First-principles data

Task: estimate the PET-OMat-S (machine-learned potential) result for ordered Zn0.5Hg0.5S in P3m1, #156 (in the CdHgS2 lattice).
Answer: Hill shear modulus 19.50 GPa, E_VRH 48.32 GPa, C11 53.16 GPa, C12 19.78 GPa, C13 14.60 GPa and C33 74.96 GPa